{"compound": "cubic Co7PdMn4Ga4", "space_group": "Fd-3m", "system": "large pair separation", "method": "DFT (PBEsol)", "spin polarization near EF [%]": 50.86, "total spin moment per cell [μ_B]": 34.48, "largest local spin magnetic moment μ_spin [μ_B]": 2.961, "E(pair) − E(isolated defects) [eV]": 0.261}
{"compound": "GdH3", "space_group": "P-3c1", "system": "neutral H vacancy (12-fold site), 24-atom cell", "method": "DFT (PBEsol)", "remark": "doubtful", "spin polarization near EF [%]": -45.46}
{"compound": "cubic YbNi4Au", "space_group": "F-43m", "system": "neutral vacant ytterbium site, 24 atoms per supercell", "method": "DFT (PBEsol)", "spin polarization near EF [%]": -16.37, "largest local spin magnetic moment μ_spin [μ_B]": 0.252}
{"compound": "hexagonal GdCd3", "space_group": "P6_3/mmc", "system": "(10-10) face, d_slab = 11.4 Å", "method": "DFT (PBEsol)", "spin polarization near EF [%]": -46.46, "largest local spin magnetic moment μ_spin [μ_B]": 7.054}
{"compound": "Hf6Fe5Ni", "space_group": "C2/m", "system": "Co substituting for Fe (site 2 of 3), 1 in 10", "method": "DFT (r2SCAN)", "spin polarization near EF [%]": 16.58, "largest local spin magnetic moment μ_spin [μ_B]": 1.253}
{"compound": "orthorhombic Ti3Pt2PdZn2Al", "space_group": "Amm2", "system": "manganese dopant on a titanium site (site 1 of 2), 11.1% Mn-doped", "method": "hybrid DFT (HSE06)", "spin polarization near EF [%]": -5.98, "total spin moment per cell [μ_B]": 1.425, "largest local spin magnetic moment μ_spin [μ_B]": 4.344}
{"compound": "orthorhombic Ti2FePtN", "space_group": "Cmmm", "method": "DFT (r2SCAN)", "spin polarization near EF [%]": -2.16, "largest local spin magnetic moment μ_spin [μ_B]": 2.557}
{"compound": "MnNi2", "system": "(001) film, about 11 Å thick ({100} on the underlying cubic axes), with Co for the outermost Mn", "method": "hybrid DFT (HSE06)", "spin polarization near EF [%]": 1.60, "largest local spin magnetic moment μ_spin [μ_B]": 3.879}
{"compound": "tetragonal U2Ni2In", "space_group": "P4/mbm", "method": "DFT (PBEsol)", "remark": "doubtful: the average over energy may be far from the value at the Fermi level itself, and can even change the other way", "spin polarization near EF [%]": 54.34}
{"compound": "cubic Fe11Si5", "space_group": "Pm-3m", "system": "lithium dopant on a silicon site (site 2 of 3), 1 of 10 replaced", "method": "DFT (r2SCAN)", "remark": "doubtful: the cells may be in different spin or electronic states, so their differences needn't come from the stated change", "spin polarization near EF [%]": -36.61, "total spin moment per cell [μ_B]": 44.73}
{"compound": "VRu2Si", "space_group": "P4/mmm", "system": "Cr substituting for V, 1 in 8", "method": "HISS", "spin polarization near EF [%]": 93.22, "largest local spin magnetic moment μ_spin [μ_B]": 3.345}
{"compound": "cubic Mg7TiH16", "space_group": "Fm-3m", "system": "neutral vacant magnesium site (site 1 of 2), 24 atoms per supercell", "method": "DFT (r2SCAN)", "remark": "doubtful", "spin polarization near EF [%]": 51.02}